Relaxed structures from a DFT study of interstitial O at the As core of the Lomer edge dislocation in GaAs (F-43m)

They can include metastable forms and reference structures, such as a clean host or a free molecule. Learned potentials proposed many of the starting structures, and made any amorphous part.

The defect in the dipole's cell (As280Ga280O), relaxed in r2SCAN:
561
Lattice="19.9079 -20.1493 -2.0116 19.9108 20.1493 1.9971 0 0 16.0337" pbc="T T T"
As 30.526 -4.829 -0.123
Ga 19.946 -18.001 -0.011
As 22.043 -16.564 -0.013
As 18.077 -16.498 -0.007
Ga 24.441 -12.286 -0.012
Ga 20.457 -12.242 -0.005
Ga 16.555 -12.139 -0.007
Ga 12.632 -11.983 -0.007
As 26.515 -10.891 -0.013
As 22.465 -10.808 -0.009
As 10.617 -10.67 -0.002
As 14.639 -10.677 -0.008
As 18.54 -10.749 -0.007
Ga 8.621 -6.674 0.002
Ga 12.602 -6.675 -0.007
Ga 16.51 -6.564 -0.008
Ga 20.386 -6.471 -0.009
Ga 24.388 -6.474 -0.002
Ga 28.506 -6.355 -0.02
Ga 32.548 -6.356 -0.021
As 10.615 -5.366 -0.002
As 6.715 -5.226 0.001
As 14.511 -5.225 -0.004
As 18.365 -5.034 -0.007
As 22.327 -5.019 -0.012
As 26.35 -4.988 -0.008
As 34.703 -4.99 -0.01
Ga 9.391 -1.244 -0.004
Ga 11.824 -1.246 0
Ga 5.546 -0.822 -0.002
Ga 15.674 -0.822 -0.004
Ga 1.534 -0.736 -0.003
Ga 19.695 -0.735 -0.007
Ga 23.739 -0.691 -0.011
Ga 37.315 -0.69 -0.019
Ga 27.759 -0.607 0.01
Ga 33.297 -0.605 0.007
Ga 30.529 -3.401 1.92
As 19.543 -19.398 1.996
Ga 18.295 -15.095 2
Ga 22.259 -15.144 1.993
As 20.332 -13.669 1.995
As 24.347 -13.745 1.989
As 16.477 -13.515 1.997
Ga 18.546 -9.356 1.996
Ga 22.469 -9.366 1.996
Ga 26.511 -9.395 1.988
Ga 30.526 -9.4 1.986
Ga 10.615 -9.33 2.003
Ga 14.635 -9.333 1.997
As 8.605 -8.014 2.006
As 12.628 -8.015 1.999
As 16.586 -7.931 1.998
As 20.483 -7.895 1.995
As 24.471 -7.934 1.998
As 28.513 -7.879 1.975
Ga 10.606 -4.036 2.002
Ga 6.829 -3.864 2.007
Ga 14.388 -3.864 1.998
Ga 18.17 -3.623 1.997
Ga 22.145 -3.592 1.994
Ga 26.23 -3.523 1.988
Ga 34.825 -3.523 1.986
As 8.782 -2.521 1.997
As 12.437 -2.521 2.008
As 5.107 -2.215 2.001
As 16.115 -2.213 2.001
As 20.056 -2.142 1.998
As 24.066 -2.11 1.995
As 36.985 -2.11 1.988
As 28.218 -2.02 1.997
As 32.836 -2.02 1.994
Ga 8.184 1.906 1.998
Ga 13.036 1.904 2.004
Ga 4.053 2.098 2
Ga 17.173 2.095 2.002
Ga 21.194 2.146 1.999
Ga 25.125 2.207 1.994
Ga 35.93 2.209 1.984
Ga 28.794 2.673 1.986
Ga 32.26 2.673 1.985
As 10.614 3.1 1.999
As 6.242 3.462 1.996
As 14.986 3.456 2.004
As 19.096 3.58 2.004
As 23.066 3.648 2.006
As 26.772 3.935 1.997
As 34.282 3.935 1.991
As 30.526 4.275 1.991
Ga 8.605 7.717 1.998
Ga 12.629 7.716 2
Ga 16.699 7.86 2.005
Ga 20.684 7.903 2.01
Ga 24.588 8.009 2.003
Ga 28.512 8.166 1.994
As 10.617 9.237 1.997
As 14.627 9.257 2
As 18.676 9.336 2.007
As 22.601 9.396 2.005
As 26.505 9.472 2.001
Ga 24.627 13.583 2.002
Ga 16.756 13.674 2.009
Ga 20.755 13.676 2
As 18.814 15.128 1.994
As 22.775 15.111 1.998
Ga 19.94 -18.004 4.006
As 22.039 -16.566 3.996
As 18.067 -16.506 4.004
Ga 24.439 -12.289 3.991
Ga 20.455 -12.243 3.995
Ga 16.554 -12.139 4
Ga 12.632 -11.983 4.007
As 26.513 -10.896 3.986
As 22.464 -10.811 3.996
As 10.617 -10.671 4.007
As 14.639 -10.677 4.002
As 18.54 -10.749 3.999
Ga 8.62 -6.673 4.011
Ga 12.603 -6.674 4.002
Ga 16.513 -6.562 4.001
Ga 20.388 -6.473 4
Ga 24.395 -6.468 3.999
Ga 28.477 -6.387 3.98
Ga 32.577 -6.388 3.98
As 10.615 -5.366 4.007
As 6.714 -5.226 4.01
As 14.513 -5.224 4.004
As 18.369 -5.034 4.002
As 22.332 -5.021 4.001
As 26.367 -4.977 3.996
As 34.685 -4.978 3.994
As 30.527 -4.86 3.957
Ga 9.39 -1.243 4.004
Ga 11.825 -1.245 4.009
Ga 5.54 -0.823 4.006
Ga 15.68 -0.823 4.005
Ga 1.525 -0.741 4.008
Ga 19.704 -0.74 4.004
Ga 23.747 -0.698 4.004
Ga 37.307 -0.698 3.996
Ga 27.824 -0.635 4.004
Ga 33.231 -0.634 4.001
As 7.741 0.521 4
As 13.483 0.518 4.01
As 3.667 0.695 4.004
As 17.56 0.692 4.007
As 21.597 0.75 4.006
As 25.631 0.828 4.008
As 35.423 0.829 3.999
As 29.282 1.341 3.997
As 31.771 1.34 3.995
Ga 10.615 4.63 4.003
Ga 6.406 4.906 4.001
Ga 14.822 4.902 4.007
Ga 18.879 5.001 4.008
Ga 22.847 5.051 4.012
Ga 26.68 5.301 4.003
Ga 34.374 5.302 3.996
Ga 30.528 5.57 3.998
As 8.583 6.205 4
As 12.649 6.204 4.002
As 16.791 6.399 4.006
As 20.809 6.475 4.011
As 24.666 6.633 4.006
As 28.519 6.838 4.002
As 32.536 6.838 3.997
Ga 14.632 10.753 4
Ga 18.673 10.78 4.01
Ga 22.595 10.79 4.008
Ga 26.506 10.816 4.006
As 16.672 12.213 4.009
As 24.555 12.215 4.006
As 12.631 12.269 3.986
As 20.658 12.25 4.005
Ga 22.965 16.524 4.002
Ga 18.997 16.557 4.001
As 21.083 18.006 3.999
As 19.539 -19.397 6.012
Ga 18.312 -15.077 5.996
Ga 22.267 -15.14 5.998
As 20.344 -13.658 5.996
As 24.353 -13.742 5.995
As 16.48 -13.512 6.002
Ga 18.547 -9.358 6.004
Ga 22.471 -9.364 6
Ga 26.503 -9.408 5.988
Ga 10.615 -9.33 6.011
Ga 14.638 -9.333 6.006
As 8.604 -8.015 6.015
As 12.629 -8.015 6.007
As 16.588 -7.931 6.005
As 20.484 -7.895 6.005
As 24.474 -7.93 6.001
As 28.506 -7.902 5.976
Ga 10.606 -4.035 6.01
Ga 6.828 -3.864 6.015
Ga 14.389 -3.863 6.007
Ga 18.174 -3.622 6.007
Ga 22.152 -3.591 6.009
Ga 26.236 -3.528 6.007
Ga 34.818 -3.529 6.004
Ga 30.529 -3.391 5.977
As 8.782 -2.52 6.006
As 12.438 -2.52 6.016
As 5.105 -2.215 6.011
As 16.118 -2.213 6.01
As 20.061 -2.143 6.01
As 24.075 -2.111 6.011
As 36.976 -2.112 6.004
As 28.229 -2.028 6.01
As 32.825 -2.028 6.007
Ga 8.182 1.905 6.006
Ga 13.038 1.903 6.012
Ga 4.049 2.097 6.01
Ga 17.177 2.094 6.011
Ga 21.2 2.143 6.016
Ga 25.141 2.193 6.032
Ga 35.914 2.195 6.022
Ga 28.793 2.677 6.001
Ga 32.261 2.677 5.999
As 10.614 3.098 6.007
As 6.239 3.46 6.004
As 14.988 3.454 6.012
As 19.1 3.578 6.013
As 23.076 3.641 6.017
As 26.771 3.936 6.01
As 34.282 3.936 6.003
As 30.526 4.277 6.008
Ga 8.604 7.713 6.002
Ga 12.629 7.712 6.004
Ga 16.701 7.856 6.007
Ga 20.686 7.902 6.01
Ga 24.588 8.009 6.01
Ga 28.512 8.166 6.01
As 10.617 9.233 5.997
As 14.629 9.251 5.999
As 18.677 9.334 6.011
As 22.602 9.397 6.011
As 26.506 9.472 6.011
Ga 24.625 13.585 6.01
Ga 16.75 13.679 6.009
Ga 20.753 13.674 6.01
As 18.809 15.126 6.008
As 22.77 15.112 6.007
As 30.527 -4.953 7.925
Ga 19.963 -17.991 8.014
As 22.059 -16.558 8.003
As 18.114 -16.466 7.998
Ga 24.441 -12.288 7.999
Ga 20.458 -12.241 8.003
Ga 16.555 -12.143 8.01
Ga 12.633 -11.983 8.015
As 26.514 -10.894 7.996
As 18.54 -10.751 8.007
As 22.467 -10.808 8.003
As 10.617 -10.671 8.015
As 14.641 -10.678 8.01
Ga 8.62 -6.673 8.019
Ga 12.603 -6.674 8.01
Ga 16.514 -6.562 8.009
Ga 20.391 -6.47 8.011
Ga 24.396 -6.467 8.007
Ga 28.465 -6.417 7.977
Ga 32.588 -6.417 7.976
As 10.615 -5.366 8.015
As 6.713 -5.226 8.017
As 14.514 -5.225 8.012
As 18.37 -5.034 8.011
As 22.335 -5.018 8.016
As 26.369 -4.98 8.013
As 34.683 -4.981 8.011
Ga 9.39 -1.243 8.012
Ga 11.825 -1.245 8.017
Ga 5.54 -0.823 8.015
Ga 15.68 -0.822 8.014
Ga 1.521 -0.738 8.02
Ga 19.708 -0.737 8.016
Ga 23.764 -0.696 8.025
Ga 37.29 -0.695 8.017
Ga 27.836 -0.635 8.028
Ga 33.22 -0.633 8.024
As 7.741 0.522 8.01
As 13.482 0.519 8.019
As 3.668 0.696 8.014
As 17.56 0.693 8.017
As 21.601 0.751 8.023
As 35.422 0.847 8.049
As 29.282 1.34 8.004
As 31.769 1.339 8.003
Ga 10.615 4.63 8.009
Ga 6.409 4.907 8.008
Ga 14.819 4.903 8.013
Ga 18.871 5.005 8.014
Ga 22.829 5.07 8.008
Ga 26.677 5.303 8.019
Ga 34.377 5.303 8.012
Ga 30.528 5.558 8.027
As 8.584 6.206 8.007
As 12.647 6.205 8.009
As 16.786 6.402 8.013
As 20.796 6.486 8.012
As 24.663 6.636 8.012
As 28.522 6.833 8.014
As 32.533 6.833 8.009
Ga 10.618 10.734 8.001
Ga 14.64 10.74 8
Ga 18.671 10.782 8.014
Ga 22.594 10.789 8.016
Ga 26.503 10.816 8.015
As 12.637 12.246 7.987
As 16.668 12.217 8.013
As 24.553 12.215 8.014
As 20.656 12.25 8.015
Ga 22.962 16.524 8.013
Ga 18.991 16.557 8.015
As 21.078 18.005 8.011
As 25.632 0.845 8.059
Ga 30.528 -3.506 9.923
As 28.317 -2.134 9.941
As 32.738 -2.133 9.939
As 19.573 -19.389 10.012
Ga 18.321 -15.072 10.012
Ga 22.272 -15.137 10.008
As 20.35 -13.653 10.01
As 24.357 -13.737 10.006
As 16.478 -13.518 10.014
Ga 18.547 -9.359 10.012
Ga 22.472 -9.364 10.009
Ga 26.507 -9.406 10.001
Ga 10.615 -9.331 10.019
Ga 14.638 -9.334 10.013
As 8.604 -8.015 10.022
As 12.629 -8.016 10.015
As 16.588 -7.932 10.013
As 20.483 -7.897 10.012
As 24.474 -7.93 10.01
As 28.506 -7.9 9.994
Ga 10.606 -4.035 10.018
Ga 6.828 -3.864 10.023
Ga 14.39 -3.864 10.014
Ga 18.175 -3.621 10.015
Ga 22.163 -3.579 10.022
Ga 26.246 -3.518 10.03
Ga 34.808 -3.519 10.027
As 8.781 -2.521 10.014
As 12.438 -2.521 10.023
As 5.106 -2.215 10.02
As 16.117 -2.213 10.019
As 20.06 -2.141 10.021
As 24.084 -2.096 10.039
As 36.967 -2.097 10.032
Ga 8.188 1.907 10.013
Ga 13.031 1.905 10.019
Ga 4.064 2.101 10.016
Ga 17.163 2.098 10.018
Ga 21.177 2.156 10.024
Ga 28.763 2.659 10.01
Ga 32.29 2.658 10.009
As 10.614 3.101 10.015
As 6.249 3.464 10.012
As 14.978 3.458 10.02
As 19.081 3.586 10.02
As 23.029 3.68 10.01
As 26.746 3.929 10.012
As 34.307 3.929 10.006
As 30.526 4.241 10.023
Ga 8.604 7.713 10.011
Ga 12.629 7.713 10.012
Ga 16.699 7.858 10.016
Ga 20.683 7.905 10.018
Ga 24.587 8.005 10.02
Ga 28.511 8.166 10.017
As 10.617 9.232 10.008
As 14.627 9.253 10.009
As 18.674 9.336 10.018
As 22.601 9.395 10.019
As 26.503 9.47 10.018
Ga 24.624 13.584 10.019
Ga 16.748 13.681 10.018
Ga 20.75 13.677 10.02
As 18.806 15.129 10.023
As 22.77 15.111 10.017
Ga 25.056 2.228 10.098
Ga 36 2.231 10.088
Ga 19.966 -17.99 12.01
As 22.061 -16.557 12.013
As 18.118 -16.462 12.028
Ga 24.444 -12.285 12.012
Ga 20.459 -12.24 12.017
Ga 16.556 -12.143 12.015
Ga 12.634 -11.983 12.019
As 26.516 -10.889 12.012
As 18.54 -10.751 12.017
As 22.468 -10.807 12.015
As 10.617 -10.672 12.023
As 14.641 -10.678 12.017
Ga 8.62 -6.674 12.026
Ga 12.603 -6.675 12.018
Ga 16.512 -6.563 12.016
Ga 20.388 -6.473 12.016
Ga 24.398 -6.465 12.014
Ga 28.49 -6.411 12.006
Ga 32.564 -6.412 12.005
As 10.615 -5.366 12.023
As 6.714 -5.226 12.026
As 14.513 -5.225 12.02
As 18.367 -5.035 12.019
As 22.33 -5.022 12.02
As 26.371 -4.984 12.025
As 34.681 -4.985 12.023
As 30.527 -4.938 11.98
Ga 9.392 -1.245 12.02
Ga 11.823 -1.247 12.025
Ga 5.552 -0.822 12.022
Ga 15.669 -0.821 12.021
Ga 1.544 -0.729 12.023
Ga 19.684 -0.729 12.019
Ga 23.779 -0.606 12.019
Ga 37.274 -0.605 12.011
As 7.749 0.524 12.017
As 13.475 0.521 12.027
As 3.686 0.7 12.021
As 17.542 0.697 12.024
As 21.568 0.759 12.022
As 25.649 0.89 12.027
As 35.406 0.893 12.017
As 29.274 1.335 12.013
As 31.773 1.336 12.012
Ga 10.615 4.633 12.019
Ga 6.412 4.909 12.018
Ga 14.816 4.905 12.023
Ga 18.867 5.008 12.024
Ga 22.822 5.074 12.024
Ga 26.683 5.294 12.021
Ga 34.372 5.294 12.015
Ga 30.528 5.557 12.018
As 8.586 6.21 12.018
As 12.646 6.208 12.02
As 16.781 6.406 12.024
As 20.791 6.491 12.026
As 24.666 6.63 12.023
As 28.522 6.831 12.019
As 32.533 6.832 12.014
Ga 10.618 10.738 12.012
Ga 14.637 10.742 12.014
Ga 18.67 10.781 12.023
Ga 22.594 10.787 12.024
Ga 26.503 10.816 12.022
As 12.638 12.249 12.006
As 16.668 12.216 12.021
As 20.657 12.248 12.022
As 24.553 12.214 12.022
Ga 22.961 16.526 12.021
Ga 18.979 16.57 12.029
As 21.079 18.007 12.022
Ga 28.8 -1.055 12.085
Ga 32.255 -1.054 12.083
O 30.528 -1.763 12.401
Ga 30.529 -3.192 13.814
Ga 36.004 2.238 13.94
As 19.555 -19.392 14.015
Ga 18.316 -15.073 14.03
Ga 22.269 -15.138 14.019
As 20.347 -13.655 14.025
As 24.355 -13.738 14.017
As 16.48 -13.512 14.024
Ga 18.547 -9.359 14.021
Ga 22.472 -9.363 14.019
Ga 26.51 -9.397 14.018
Ga 10.615 -9.331 14.026
Ga 14.637 -9.333 14.02
As 8.604 -8.015 14.031
As 12.629 -8.016 14.023
As 16.588 -7.932 14.022
As 20.483 -7.896 14.021
As 24.474 -7.928 14.02
As 28.51 -7.888 14.022
Ga 10.605 -4.036 14.026
Ga 6.833 -3.865 14.032
Ga 14.385 -3.865 14.023
Ga 18.16 -3.623 14.022
Ga 22.127 -3.58 14.017
Ga 26.148 -3.526 14.028
Ga 34.907 -3.526 14.026
As 8.783 -2.521 14.023
As 12.436 -2.521 14.032
As 5.114 -2.213 14.026
As 16.108 -2.212 14.026
As 20.038 -2.139 14.022
As 24.029 -2.091 14.005
As 37.022 -2.092 13.998
Ga 8.19 1.908 14.023
Ga 13.03 1.906 14.029
Ga 4.066 2.102 14.025
Ga 17.161 2.099 14.027
Ga 21.175 2.157 14.02
Ga 25.051 2.235 13.95
Ga 28.766 2.655 14.023
Ga 32.287 2.655 14.021
As 10.614 3.103 14.025
As 6.251 3.465 14.022
As 14.977 3.459 14.03
As 19.079 3.587 14.031
As 23.025 3.684 14.04
As 26.749 3.928 14.03
As 34.304 3.928 14.023
As 30.526 4.24 14.012
Ga 8.605 7.718 14.022
Ga 12.628 7.717 14.024
Ga 16.696 7.861 14.028
Ga 20.682 7.905 14.032
Ga 24.586 8.006 14.025
Ga 28.51 8.166 14.021
As 10.617 9.237 14.022
As 14.625 9.258 14.025
As 18.673 9.337 14.03
As 22.601 9.395 14.028
As 26.503 9.47 14.026
Ga 24.626 13.584 14.026
Ga 16.746 13.683 14.025
Ga 20.753 13.674 14.026
As 18.811 15.125 14.026
As 22.772 15.111 14.024
As 28.136 -2.117 14.159
As 32.918 -2.116 14.157
As 7.745 0.523 16.025
As 13.479 0.52 16.035
As 3.675 0.698 16.028
As 17.552 0.695 16.031
As 21.586 0.755 16.025
As 25.594 0.867 16.002
As 35.46 0.868 15.992
As 29.278 1.324 16.024
As 31.774 1.324 16.023
Ga 10.615 4.633 16.03
Ga 6.411 4.909 16.028
Ga 14.818 4.905 16.033
Ga 18.869 5.007 16.035
Ga 22.827 5.073 16.043
Ga 26.677 5.302 16.022
Ga 34.378 5.303 16.016
Ga 30.528 5.557 16.007
As 8.585 6.21 16.028
As 12.646 6.209 16.029
As 16.784 6.405 16.034
As 20.794 6.489 16.041
As 24.663 6.636 16.034
As 28.522 6.833 16.024
As 32.533 6.833 16.02
Ga 10.618 10.747 16.027
Ga 14.633 10.751 16.031
Ga 18.67 10.783 16.034
Ga 22.594 10.788 16.033
Ga 26.503 10.816 16.03
As 16.669 12.219 16.032
As 20.658 12.249 16.031
As 24.553 12.215 16.03
As 12.633 12.26 16.033
Ga 22.975 16.524 16.028
Ga 19.015 16.568 16.024
As 21.101 18.009 16.023
